Computed values

According to r²SCAN+rVV10 with HSE06 band edges, Fm-3m NaBr(100) on F-43m AgI(100) has a valence offset (film less substrate) of -1.79 eV and a conduction offset (film less substrate) of 1.28 eV.

According to r²SCAN+rVV10 with HSE06 band edges, F-43m ZnTe(110) on Fd-3m Gd2Ti2O7(110) (remark: 4f levels left out) has a valence offset (film less substrate) of 2.99 eV and a conduction offset (film less substrate) of 0.533 eV.

According to r²SCAN+rVV10 with HSE06 band edges, triclinic HfZrO4(101) [baddeleyite (-101)] grown on hexagonal BN(0001) has a valence offset (film less substrate) of -1.16 eV and a conduction offset (film less substrate) of -1.31 eV.

According to r²SCAN+rVV10 with HSE06 band edges, BP(110) grown on La2Zr2O7(110) has a valence offset (film less substrate) of 2.43 eV and a conduction offset (film less substrate) of -1.17 eV.

According to r²SCAN+rVV10 with HSE06 band edges, Pm-3m BaSnO3(100) on Cmcm Sr2Ta2O7(010), fit 2 has a valence offset (film less substrate) of 1.16 eV and a conduction offset (film less substrate) of -0.613 eV.

At the r²SCAN+rVV10 with HSE06 band edges level, InSe(0001) [P6_3/mmc] grown on AgCuS(100) shows a valence offset (film less substrate) of -0.465 eV and a conduction offset (film less substrate) of -0.472 eV.

According to r²SCAN+rVV10 with HSE06 band edges, ZrSiO4(100) grown on ScVO4(100) has a valence offset (film less substrate) of -0.222 eV and a conduction offset (film less substrate) of 2.13 eV.

According to r²SCAN+rVV10 with HSE06 band edges, Fm-3m SrF2(110) on Pnma Sr3SiO(100) has a valence offset (film less substrate) of -7.74 eV and a conduction offset (film less substrate) of 0.646 eV.